Calculated properties

Calculations on tetragonal Ca4Hf3O10 (I4/mmm) with mBJ yield a computed bandgap of 4.85 eV.

With BEEF-vdW, we obtain for orthorhombic La3LuCo4Sn2 (Amm2) (pressurized to 4.5 GPa) a computed bandgap of 0.00 eV.

Calculations on Fe2Co7Pd3 (Cm) with HSE12s yield a computed bandgap of 0.00 eV.

Calculations on monoclinic Sn2HfF8 (C2/m) ((001) biaxial strain, ε = +1.5%) with SCAN+rVV10 (remark: doubtful: it relaxed to a cell whose proportions differ from the given one's by over 8%) yield a computed bandgap of 4.32 eV.

Calculations on tetragonal BaCu2S2 (I4/mmm) (uniaxial [110] strain of +0.75%) with r²SCAN yield a computed bandgap of 0.74 eV. As measured, unstrained BaCu2S2 (phase not stated) has a band gap of 2.3 eV.

Calculations on hexagonal VCrCo6 (P-6m2) with LDA (VWN) yield a computed bandgap of 0.00 eV.

With SCAN+rVV10, we obtain for cubic Rb2AgLuF6 (Fm-3m) a computed bandgap of 3.01 eV.

With SCAN+rVV10, we obtain for monoclinic Pb2Zn2SSe3 (Cm) a computed bandgap of 0.48 eV.

Calculations on monoclinic Ba3Cu6SiGe2 (C2/m) (C2/m ordering, 67% unlike pairs) with HSE yield a computed bandgap of 0.00 eV.

Calculations on tetragonal HfNbRuNi (P4mm) with HSE yield a computed bandgap of 0.00 eV.

Calculations on PbSi4C (P3m1) with HSE yield a computed bandgap of 0.00 eV.

Calculations on Nb2Mo5W5 (P2/c) (+1% biaxial strain in the (001) plane, other dimensions held) with HISS yield a computed bandgap of 0.00 eV.